Calculated properties

Compound	Space group	Case	Theory	Remark	Result
MnGeCl$_4$	C2/m, no. 12	-	rVV10	-	net moment 0.83 μB/atom
Pd$_6$Al	R$\bar{3}$, no. 148	-	SevenNet-0 (machine-learned potential)	-	energy of formation -0.38 eV/atom
YB$_6$(110) surface	Pm$\bar{3}$m, no. 221	14.4 Å thick	SCAN+rVV10	-	calculated band gap 0.00 eV
Pb3Zn2S5	C2/m	-	rev-vdW-DF2	doubtful: it includes the strain energy of another functional's geometry	energy of formation -0.61 eV/atom